Q: What does DFT (PBEsol) give for Ga3N2As (space group No. 156)?
A: The lowest optical-branch frequency at the BZ center (negative for an imaginary mode) is 36.40 cm⁻¹.

Task: estimate the DFT (PBEsol) result for AgCuAl6 (space group Fm-3m).
Answer: lowest optical-branch frequency at the BZ center (negative for an imaginary mode) 68.48 cm⁻¹, EPC constant λ 0.556 and electron mean free path at room temperature 10.27 nm

Q: What does GFN1-xTB (tight binding) give for ordered Ge0.375Si0.625 (space group No. 160) ([0001] axis strained uniaxially by -1.6%)?
A: The lowest optical-branch frequency at the BZ center (negative for an imaginary mode) is 51.76 cm⁻¹.

Q: What does r2SCAN meta-GGA give for Mg3Rh2Cu (space group Cmmm)?
A: The lowest optical-branch frequency at the BZ center (negative for an imaginary mode) is 79.32 cm⁻¹.

Task: estimate the DFT (PBEsol) result for intermetallic Pd4Au (space group No. 71) ((010) plane strained biaxially by +0.5%).
Answer: lowest optical-branch frequency at the BZ center (negative for an imaginary mode) 68.75 cm⁻¹

Task: estimate the r2SCAN meta-GGA result for ordered BaCaSi0.5Ge0.5S4 (space group No. 6).
Answer: lowest optical-branch frequency at the BZ center (negative for an imaginary mode) -63.57 cm⁻¹

Task: estimate the r2SCAN meta-GGA result for ordered In0.5Al1.5NP (space group No. 156).
Answer: lowest optical-branch frequency at the BZ center (negative for an imaginary mode) 79.02 cm⁻¹

Task: estimate the r2SCAN+D3(BJ)-ATM result for strontium scandium sulfide (SrSc2S4) (space group No. 97) (keeping the SrAl2S4 lattice).
Answer: lowest optical-branch frequency at the BZ center (negative for an imaginary mode) 51.09 cm⁻¹, one-third of the trace of the high-frequency dielectric tensor 5.495 and orientationally averaged refractive index in the long-wavelength limit 2.344

Task: estimate the r2SCAN meta-GGA result for InGa5PBi5 (space group No. 25) (remark: metallic, and in good metals electrons carry most of the heat; the lattice part leaves out scattering by electrons, so may be too high).
Answer: lowest optical-branch frequency at the BZ center (negative for an imaginary mode) 22.96 cm⁻¹, Tr(κL)/3 at room temperature 3.780 W/m-K and directionally averaged lattice thermal conductivity at room temperature without isotope scattering 3.794 W/m-K

Task: estimate the DFT (PBEsol) result for ordered CoNiAs0.25P0.75 (space group No. 107) (external pressure of 5 GPa).
Answer: lowest optical-branch frequency at the BZ center (negative for an imaginary mode) 62.65 cm⁻¹

Task: estimate the SevenNet-0 (machine-learned potential) result for intermetallic Ir4NbV3 (space group No. 139).
Answer: lowest optical-branch frequency at the BZ center (negative for an imaginary mode) -104.0 cm⁻¹

Task: estimate the HISS result for lithium zinc scandium selenide (LiZn2ScSe4) (space group No. 121).
Answer: lowest optical-branch frequency at the BZ center (negative for an imaginary mode) 74.68 cm⁻¹